Within rev-vdW-DF2, *CH$_3$CH$_2$I → *CH$_3$CHI + *H over Mo(110) (remark: this method missed its lab check; the path may rise further; only an estimate, as no saddle converged; a reactant or product has no intact minimum; further bonds break past the saddle) is found to have an activation barrier relative to the adsorbed reactant of 0.35 eV and a transition-state energy relative to the gas-phase reactant of -1.06 eV.
the elementary step cyclo[C(CH$_2$CH$_3$)CH$_2$CH$_2$CH$_2$CH]* → cyclo[C(CH$_2$CH$_3$)CH$_2$CH$_2$CHCH]* + H* on the Ru(10$\bar{1}$5) surface was studied in RPBE//rev-vdW-DF2, where its activation barrier relative to the adsorbed reactant equals 0.23 eV and its transition-state energy relative to the gas-phase reactant equals -0.27 eV.